W(110) (clean surface), reaction ZrCp(NMe2)3 → C11H22N3Zr* + H* (by C-H scission; ZrCp(NMe2)3 = (cyclopentadienyl)tris(dimethylamido)zirconium) at a full inhibitor layer of (dimethylamino)trimethylsilane (bound by SiMe3(NMe2) → SiC5H14N* + ½ H2; 2.0 per nm²), less one molecule per cell,, surface cell area 1.48 nm² | r²SCAN+rVV10 (remark: an unconfirmed saddle) | Bader charge of the reacting W atom at the transition state: 0.18 e | Bader charge of the reacting C atom at the transition state: 0.11 e | Bader charge of the reacting H atom at the transition state: -0.13 e